Relaxed structures from a DFT study of interstitial Te in CdTe (F-43m)

They can include metastable forms, forms that only their symmetry keeps from distorting, and reference structures, such as a clean host or a free molecule. Many lattices were held, and may come from another functional. Learned potentials proposed many of the starting structures, and made any amorphous part.

A supercell with the defect (108 Cd and 109 Te atoms), relaxed in r2SCAN:
217
Lattice="0 0 19.6721 0 19.6724 0 -19.6724 0 0" pbc="T T T"
Cd -9.873 3.247 0.021
Cd -16.394 3.271 0.003
Cd -13.118 6.557 0.004
Cd -16.38 9.841 0.007
Cd -9.91 9.919 0.025
Cd -3.281 9.895 0.005
Cd -19.67 13.128 0.005
Cd -13.117 13.127 0.023
Cd -6.568 13.135 0.012
Cd -16.354 16.343 0.026
Cd -9.831 16.396 0.016
Cd -3.272 16.399 0.001
Cd -19.526 19.517 0.047
Cd -13.14 19.658 0.013
Cd -2.917 3.114 0.052
Cd -6.825 6.865 0.169
Te -4.849 1.652 1.594
Te -14.757 4.916 1.643
Te -18.018 8.204 1.646
Te -11.506 8.221 1.648
Te -4.916 14.762 1.645
Te -8.187 18.036 1.648
Te -18.01 1.623 1.658
Te -11.512 1.615 1.668
Te -8.362 4.947 1.748
Te -1.571 4.947 1.694
Te -4.909 8.25 1.663
Te -14.758 11.486 1.653
Te -8.204 11.493 1.653
Te -1.632 11.497 1.66
Te -18.033 14.749 1.659
Te -11.471 14.755 1.657
Te -14.76 18.017 1.664
Te -1.626 18.008 1.66
Cd -6.548 3.301 3.196
Cd -19.635 3.265 3.316
Cd -13.14 3.27 3.293
Cd -3.302 6.544 3.285
Cd -16.387 6.561 3.286
Cd 0.001 9.832 3.28
Cd -13.134 9.853 3.297
Cd -6.568 9.869 3.309
Cd -16.399 13.114 3.295
Cd -9.839 13.124 3.302
Cd -3.284 13.129 3.292
Cd -13.109 16.392 3.296
Cd -6.559 16.397 3.288
Cd 0 16.377 3.305
Cd -16.387 19.661 3.307
Cd -9.832 19.669 3.287
Cd -3.291 19.669 3.267
Cd -9.959 6.597 3.38
Te -14.76 1.63 4.945
Te -1.641 1.631 4.915
Te -8.169 1.652 4.883
Te -18.014 4.923 4.938
Te -4.934 4.907 4.906
Te -14.757 8.201 4.931
Te -8.205 8.204 4.928
Te -1.648 8.192 4.91
Te -18.039 11.473 4.924
Te -11.476 11.477 4.93
Te -4.915 11.489 4.938
Te -14.755 14.752 4.927
Te -8.193 14.758 4.93
Te -1.645 14.753 4.939
Te -18.038 18.027 4.933
Te -11.469 18.031 4.928
Te -4.914 18.034 4.921
Te -11.529 4.895 4.975
Cd -6.555 0.014 6.544
Cd -9.808 3.267 6.544
Cd -3.281 3.276 6.547
Cd -16.402 3.268 6.578
Cd -13.135 6.57 6.588
Cd -6.562 6.553 6.553
Cd -0.007 6.556 6.555
Cd -16.399 9.841 6.561
Cd -9.835 9.845 6.569
Cd -3.28 9.827 6.558
Cd -13.116 13.117 6.564
Cd -6.558 13.124 6.571
Cd -0.001 13.112 6.563
Cd -16.393 16.391 6.563
Cd -9.832 16.396 6.567
Cd -3.279 16.407 6.565
Cd -13.106 19.668 6.567
Cd -0.009 19.67 6.561
Te -18.053 1.635 8.205
Te -11.455 1.636 8.188
Te -4.918 1.645 8.197
Te -14.754 4.908 8.197
Te -8.192 4.914 8.2
Te -1.645 4.914 8.193
Te -18.04 8.199 8.19
Te -11.469 8.2 8.203
Te -4.918 8.187 8.197
Te -14.754 11.475 8.197
Te -8.191 11.475 8.202
Te -1.645 11.475 8.191
Te -18.035 14.753 8.197
Te -11.473 14.753 8.197
Te -4.918 14.765 8.197
Te -14.754 18.031 8.197
Te -8.188 18.043 8.187
Te -1.648 18.043 8.207
Cd -3.282 0.014 9.849
Cd -13.107 3.268 9.815
Cd -6.556 3.276 9.846
Cd -0.028 3.267 9.848
Cd -16.374 6.57 9.805
Cd -9.829 6.556 9.838
Cd -3.274 6.553 9.84
Cd -13.11 9.841 9.832
Cd -6.557 9.828 9.834
Cd -0.002 9.845 9.823
Cd -16.393 13.117 9.829
Cd -9.836 13.112 9.83
Cd -3.278 13.124 9.821
Cd -13.116 16.391 9.83
Cd -6.557 16.407 9.828
Cd -0.005 16.396 9.827
Cd -16.403 19.668 9.826
Cd -9.827 19.67 9.833
Te -14.748 1.63 11.449
Te -17.98 4.895 11.418
Te -8.194 1.632 11.478
Te -1.667 1.652 11.51
Te -11.495 4.923 11.455
Te -4.902 4.907 11.488
Te -14.751 8.201 11.463
Te -8.189 8.192 11.483
Te -1.631 8.204 11.465
Te -18.032 11.477 11.464
Te -11.469 11.473 11.469
Te -4.921 11.489 11.455
Te -14.754 14.752 11.467
Te -8.191 14.752 11.454
Te -1.643 14.758 11.463
Te -18.039 18.031 11.465
Te -11.47 18.027 11.46
Te -4.922 18.034 11.474
Cd -19.55 6.596 13.014
Cd -16.369 3.269 13.099
Cd -9.874 3.265 13.076
Cd -6.535 6.544 13.107
Cd -13.123 6.561 13.107
Cd -9.838 9.832 13.112
Cd -16.376 9.853 13.096
Cd -3.268 9.87 13.083
Cd -19.67 13.124 13.091
Cd -13.11 13.114 13.098
Cd -6.553 13.129 13.101
Cd -16.4 16.392 13.097
Cd -9.836 16.377 13.088
Cd -3.278 16.397 13.105
Cd -13.122 19.661 13.086
Cd -6.545 19.67 13.127
Cd -0.004 19.67 13.106
Cd -3.288 3.3 13.196
Te -1.476 4.947 14.646
Te -17.996 1.615 14.726
Te -11.498 1.623 14.736
Te -8.266 4.948 14.699
Te -18.003 8.221 14.746
Te -11.491 8.205 14.747
Te -4.927 8.251 14.73
Te -14.751 11.486 14.74
Te -8.204 11.497 14.734
Te -1.632 11.493 14.741
Te -11.475 14.749 14.734
Te -18.037 14.755 14.736
Te -4.92 14.762 14.749
Te -14.748 18.017 14.73
Te -8.211 18.008 14.733
Te -1.649 18.036 14.745
Te -4.986 1.653 14.801
Te -14.751 4.916 14.751
Cd -3.013 6.866 16.224
Cd -6.918 3.117 16.34
Cd -9.982 19.517 16.347
Cd -3.29 0.011 16.397
Cd -19.636 3.247 16.372
Cd -13.115 3.271 16.389
Cd -16.391 6.557 16.388
Cd -9.866 6.561 16.402
Cd -13.13 9.841 16.386
Cd -19.6 9.918 16.368
Cd -6.556 9.895 16.388
Cd -16.392 13.127 16.37
Cd -9.839 13.128 16.387
Cd -3.269 13.135 16.381
Cd -13.155 16.343 16.368
Cd -6.565 16.399 16.391
Cd -0.005 16.396 16.377
Cd -16.369 19.658 16.38
Te -3.75 4.426 17.311
Te -1.421 1.422 18.007
Te -14.754 1.634 18.033
Te -18.027 4.91 18.026
Te -11.481 4.91 18.04
Te -14.754 8.197 18.033
Te -8.305 8.334 17.989
Te -17.995 11.514 18.05
Te -11.514 11.514 18.015
Te -4.918 11.511 18.033
Te -14.754 14.719 18.033
Te -8.203 14.76 18.034
Te -1.633 14.76 18.031
Te -17.945 17.947 18.006
Te -4.919 18.029 18.033
Te -8.414 1.425 18.058
Te -1.531 8.333 18.077
Te -11.563 17.946 18.06
Te -6.084 4.426 18.755
Cd -6.547 0.013 19.668
Cd -19.644 6.56 19.663
